Simulation summary

Cr₇FeN₈ (space group P2/m, #10)
functional: DFT (r2SCAN)
density: 6.18 g cm⁻³
energy relative to competing phases: 25 meV/atom
cohesion energy: 4.96 eV per atom

Ge₃KP₃ (space group Pnma, #62)
functional: r2SCAN+rVV10
density: 3.47 g cm⁻³
energy relative to competing phases: -13 meV/atom
cohesion energy: 3.65 eV per atom

FeZn (space group P4/nmm)
functional: DFT (r2SCAN)
density: 7.86 g cm⁻³
energy relative to competing phases: 48 meV/atom
cohesion energy: 3.03 eV per atom
D(EF): 0.45 per eV per atom

Ge₁₁Sc₉ (space group Pmmn, #59)
functional: DFT (r2SCAN)
density: 5.25 g cm⁻³
energy relative to competing phases: 30 meV/atom
cohesion energy: 4.72 eV per atom
D(EF): 0.47 per eV per atom

N₂TiZn (space group P2₁, #4)
functional: r2SCAN+rVV10
density: 4.92 g cm⁻³
energy relative to competing phases: 27 meV/atom
cohesion energy: 5.13 eV per atom

BCoW (space group Pnma, #62)
functional: DFT (r2SCAN)
density: 13.94 g cm⁻³
energy relative to competing phases: -18 meV/atom
cohesion energy: 6.65 eV per atom
D(EF): 0.20 per eV per atom
expt.: density 13.69 g/cm³

Ga₂IrLaNi (space group P4/nmm, #129)
functional: DFT (r2SCAN)
density: 9.63 g cm⁻³
energy relative to competing phases: 24 meV/atom
cohesion energy: 4.96 eV per atom
D(EF): 0.68 per eV per atom

Mo₄Ni₃O₁₅ (space group Cc, #9)
functional: r2SCAN+U+rVV10
density: 5.66 g cm⁻³

Ba4Ge3O10 (space group C2/c)
functional: DFT (r2SCAN)
density: 5.34 g cm⁻³
cohesion energy: 5.38 eV per atom

LiMo₆Se₈Y (space group P1, #1)
functional: DFT (r2SCAN)
density: 6.49 g cm⁻³
energy relative to competing phases: 15 meV/atom
cohesion energy: 4.63 eV per atom

Cu9Hg4Be3Ge4Te20 (space group I-4)
functional: DFT (r2SCAN)
density: 6.40 g cm⁻³
energy relative to competing phases: 30 meV/atom
cohesion energy: 2.90 eV per atom
D(EF): 0.18 per eV per atom

C₃₁Zr₃₂ (space group Pm3̄m, #221)
functional: DFT (r2SCAN)
density: 6.53 g cm⁻³
energy relative to competing phases: 0 meV/atom
cohesion energy: 7.64 eV per atom
D(EF): 0.14 per eV per atom